Ir<sub>2</sub>Ga<sub>5</sub> in C2/c was studied in HSE12s, where its calculated VBM–CBM gap equals 0.00 eV. ordered BeZn<sub>0.5</sub>Cd<sub>2.5</sub>S<sub>4</sub> in C2 was studied in r2SCAN, where its calculated VBM–CBM gap equals 2.28 eV. Within HSE06, Cu<sub>2</sub>ZnGaTe<sub>4</sub> in I-4 (+1% [100] uniaxial strain, lateral dimensions fixed) is found to have a calculated VBM–CBM gap of 0.00 eV. Within r²SCAN-L, PtS<sub>2</sub>F<sub>2</sub> in C2/m is found to have a calculated VBM–CBM gap of 0.00 eV. Within HSE03, HfSnPtSe<sub>6</sub> in P3m1 is found to have a calculated VBM–CBM gap of 0.49 eV. Ta₂ReS₆ in Cm was studied in rVV10, where its calculated VBM–CBM gap equals 0.00 eV. Mn<sub>2</sub>CrGeS<sub>6</sub> in R3 (+4.5% [0001] uniaxial strain) was studied in HISS, where its calculated VBM–CBM gap equals 0.00 eV. Within r2SCAN, HfTiRhAg<sub>3</sub> in P4mm is found to have a calculated VBM–CBM gap of 0.00 eV. Within r²SCANh, Cd<sub>5</sub>BeS<sub>3</sub>Te<sub>3</sub> in Cm (-2.4% (001) biaxial strain) is found to have a calculated VBM–CBM gap of 1.68 eV. Within HSE12s, Ir<sub>3</sub>Si<sub>2</sub> in P-3m1 is found to have a calculated VBM–CBM gap of 0.00 eV. Within HSE06, La<sub>2</sub>AuAgSi<sub>2</sub> in P-6m2 is found to have a calculated VBM–CBM gap of 0.00 eV. Within rev-vdW-DF2, Mo<sub>3</sub>Al<sub>2</sub> in P4/mbm is found to have a calculated VBM–CBM gap of 0.00 eV. Within HSE06, InSb in Pmna (+3% [001] uniaxial strain, lateral dimensions fixed) is found to have a calculated VBM–CBM gap of 0.00 eV. Experimentally, unstrained InSb (cubic, F-43m) has a band gap of 0.18 eV (300 K). C<sub>26</sub>H<sub>18</sub>N<sub>4</sub>Ni in Cmc2<sub>1</sub> (at a pressure of 4.5 GPa) was studied in DD-RSH-CAM, where its calculated VBM–CBM gap equals 2.46 eV. Within r²SCAN+D4, Al<sub>5</sub>NAs<sub>2</sub>Bi<sub>2</sub> in R3m is found to have a calculated VBM–CBM gap of 0.00 eV. Within HSE06+D3(BJ), ordered NbReS<sub>2.5</sub>Te<sub>1.5</sub> in P3m1 (+1% (0001) biaxial strain) is found to have a calculated VBM–CBM gap of 0.00 eV. In<sub>3</sub>S<sub>4</sub> in Fd-3m was studied in HSE12s, where its calculated VBM–CBM gap equals 0.00 eV. Within r2SCAN, ordered In<sub>0.5</sub>Ga<sub>0.5</sub>As in R-3m (+0.75% (11-20) biaxial strain) is found to have a calculated VBM–CBM gap of 0.00 eV. When In0.5Ga0.5As (alloy) is measured, the band gap is 0.8 eV (polycrystal, 100 K, direct, n = 5e16 to 2.5e18 cm-3, photoconductivity). Ta<sub>3</sub>Hf<sub>4</sub> in I4/mmm was studied in MVS, where its calculated VBM–CBM gap equals 0.00 eV. Within HSE06+D3(BJ), SnTeS<sub>4</sub> in P-1 (+0.5% (100) biaxial strain) is found to have a calculated VBM–CBM gap of 1.48 eV. Na<sub>2</sub>AuCoO<sub>4</sub> in Pm (+2% biaxial (100) strain at constant perpendicular cell length) was studied in HSE06, where its calculated VBM–CBM gap equals 3.56 eV. Within r2SCAN, ordered Sn<sub>0.25</sub>Ge<sub>0.75</sub>Se<sub>0.75</sub>Te<sub>0.25</sub> in Amm2 is found to have a calculated VBM–CBM gap of 0.47 eV. Within HSE06@PBE, NaGaO<sub>2</sub> in P6<sub>3</sub>/mmc is found to have a calculated VBM–CBM gap of 2.69 eV. Within GW (G0W0 from r²SCAN), ordered PbCd<sub>2</sub>Se<sub>1.5</sub>Te<sub>1.5</sub> in Cm (at a pressure of 1.5 GPa) is found to have a calculated VBM–CBM gap of 1.59 eV. Within SOGGA11, Pb<sub>4</sub>ZnS<sub>5</sub> in R-3m (constrained to the Pb<sub>4</sub>CdS<sub>5</sub> lattice) (remark: doubtful: the gap is so narrow that the bands may be crossed or inverted) is found to have a calculated VBM–CBM gap of 0.14 eV. Within r²SCAN+D3(BJ), Hf2VS2Se4 in Cm (+1% biaxial strain in the (001) plane) is found to have a calculated VBM–CBM gap of 0.00 eV. AgMnBi in P4/nmm was studied in HSE06, where its calculated VBM–CBM gap equals 0.00 eV. Within LDA, Na<sub>2</sub>LiSbS<sub>4</sub> in I-4 is found to have a calculated VBM–CBM gap of 2.04 eV. SrCaTi4O10 in P1 was studied in r2SCAN, where its calculated VBM–CBM gap equals 3.29 eV. Within HSE06, LiLa2FeO6 in R-3 (-1.5% uniaxial strain along [0001]) (remark: not the ground state) is found to have a calculated VBM–CBM gap of 2.57 eV. ZrMoSi in Pnma (+1.5% biaxial (001) strain at constant perpendicular cell length) was studied in vdW-DF3-opt1, where its calculated VBM–CBM gap equals 0.00 eV. B<sub>6</sub>As<sub>5</sub>Sb in Cm was studied in HSE06, where its calculated VBM–CBM gap equals 1.51 eV.